DFT results

Sc3As2S [Immm] by r²SCAN+D3(BJ) => DOS near EF (about ±0.2 eV) 0.285 states/eV per atom
Ti2NbTe2 (titanium niobium telluride) [I4/mmm] by rVV10 => second-order elastic constant C33 59.44 GPa, second-order elastic constant C44 14.56 GPa, Voigt-Reuss-Hill Poisson ratio ν_VRH 0.266
In3AlAsP3 [Pmm2] by PBEsol => average volume per atom 24.7 Å^3/atom
Sc2NiTl intermetallic [P4/mmm] by PBEsol => bulk modulus B 91 GPa
Tl3ClBr2 [Immm] by LDA => E_f -0.96 eV per atom
Ga5PAsSb3 [R3m], ε_biax = -1.6% in the (10-10) plane by HSE06 => average volume per atom 25.3 Å^3/atom
SrFe2O6 (strontium iron oxide) [P-31m], same cell size and shape as SrRu2O6 by TPSS => magnetization M 0.67 μ_B/atom
SrBi2ZrO6 (strontium bismuth zirconium oxide) [R3], external pressure of 4 GPa by PBEsol => computed Eg 3.04 eV
BaCa3Te4 (barium calcium telluride) [P4/mmm] by HSE06 => computed Eg 2.21 eV
Ta2SiGe3 [Cm], same cell size and shape as Mo2SiGe3 by r2SCAN => DOS near EF (about ±0.2 eV) 0.241 states/eV per atom, intraband plasma frequency ωp (isotropic average) 5.920 eV, product of resistivity and electron mean free path, averaged over directions 13.22 10⁻¹⁶ Ω m²
Al3PAs2 [P3m1], ε_biax = +1.6% in the (0001) plane by PBEsol => strain energy per atom 5.687 meV atom⁻¹, mean in-plane stress σ∥ (positive = tensile) 2.551 GPa
In5N3As2 [R-3m] by rMS-RPBEl => DOS near EF (about ±0.2 eV) 0.273 states/eV per atom
Rh2PtAl intermetallic [P4/mmm] by PBEsol => θD^el 397.4 K
Nb2SiP [P4mm] by PBEsol => average volume per atom 15.3 Å^3/atom
CsK3Cl4 (cesium potassium chloride) [Cmmm] by HSE06 => average volume per atom 34.9 Å^3/atom
ScIn3Ga2N6 (scandium indium gallium nitride) [P3m1] by HSE06 => average volume per atom 13.9 Å^3/atom